Simulation summary

PBE run on CoRh2Ir (Pmm2) finished: average distance from Rh to its 12 nearest neighbors = 2.682 angstrom